MN15-L gives CaSn2Cu3O6 (P4mm, #99) a density of states within about 0.4 eV of the Fermi energy of 0.346 states/eV per atom.
optB88-vdW predicts that zeta-dimanganese nitride has a density of states within about 0.4 eV of the Fermi energy of 0.836 states/eV per atom, a degree of spin polarisation around EF of 5.72 % and a largest local spin magnetic moment μ_spin of 2.073 Bohr magnetons. Measurements on Mn2N (Pbcn) find an ordered moment of 1.6 μB (orthorhombic, for Mn, 120 K).
LDA predicts that V2TaNbO8 (Cmm2) (no spin) has a density of states within about 0.4 eV of the Fermi energy of 0.638 states/eV per atom.
r2SCAN gives Zr4TiNbN6 (Amm2, #38) a density of states within about 0.4 eV of the Fermi energy of 0.335 states/eV per atom.
SG4 predicts that TiAu4Zn3 (I4_1/amd, #141) has a density of states within about 0.4 eV of the Fermi energy of 0.547 states/eV per atom and a ΔE vs. P4/mmm order of 15.88 meV atom⁻¹.
GFN1-xTB (tight binding) gives Ti3O (R32, #155) a density of states within about 0.4 eV of the Fermi energy of 3.130 states/eV per atom.
PBEsol gives Mn3Fe3PdNi (Cmcm) a density of states within about 0.4 eV of the Fermi energy of 1.139 states/eV per atom, a degree of spin polarisation around EF of 16.09 %, a largest local spin magnetic moment μ_spin of 2.844 Bohr magnetons and a ΔE vs. C2/m order of -19.30 meV atom⁻¹.
PBEsol predicts that NpNi2Ge2 (P4/mmm, #123) (+0.5% uniaxial strain along [001]) has a density of states within about 0.4 eV of the Fermi energy of 1.799 states/eV per atom and a largest local spin magnetic moment μ_spin of 3.558 Bohr magnetons.
r2SCAN predicts that Hf3ZrIn2C2 (P-6m2) has a density of states within about 0.4 eV of the Fermi energy of 0.275 states/eV per atom and a ΔE vs. P3m1 order of 0.051 meV atom⁻¹.
r2SCAN+rVV10 gives ZrPt3Se5Te3 (P3m1, #156) a density of states within about 0.4 eV of the Fermi energy of 0.294 states/eV per atom.
LDA predicts that Pd2AuIn (P42/mmc) has a density of states within about 0.4 eV of the Fermi energy of 0.354 states/eV per atom.
r2SCAN gives NbSi2C3 (P3m1) (at 3 GPa) a density of states within about 0.4 eV of the Fermi energy of 0.204 states/eV per atom.